Simulation summary

With TPSSh, we obtain for RbBrF$_{6}$ (R$\bar{3}$m, #166) (+3% biaxial (10$\bar{1}$0) strain at constant perpendicular cell length) a calculated band gap E$_{g}$ of 4.99 eV.
With DFT (PBEsol), we obtain for CdInPSe (R3m) (on the lattice of CdInPS) a calculated band gap E$_{g}$ of 0.70 eV.
With HISS+SOC, we obtain for Cd$_{5}$ZnTe$_{2}$S$_{2}$Se$_{2}$ (Cm, #8) a calculated band gap E$_{g}$ of 1.51 eV.
Calculations on Ti$_{2}$WAl$_{3}$ (R$\bar{3}$m, #166) with r2SCAN meta-GGA yield a calculated band gap E$_{g}$ of 0.00 eV.
With r2SCAN meta-GGA, we obtain for ordered Mo$_{0.75}$W$_{0.25}$N (P$\bar{6}$m2, #187) (uniaxially strained by -1.6% along [11$\bar{2}$0]) a calculated band gap E$_{g}$ of 0.00 eV.
Calculations on D022 Pd$_{3}$In (under an applied pressure of 2.5 GPa) with HSE06 hybrid DFT yield a calculated band gap E$_{g}$ of 0.00 eV.
Calculations on GaSF (R3m, #160) (under an applied pressure of 6 GPa) with r²SCAN+D3(BJ) yield a calculated band gap E$_{g}$ of 4.07 eV.
Calculations on MgSnTe$_{2}$ (P3m1, #156) with BEEF-vdW yield a calculated band gap E$_{g}$ of 1.40 eV.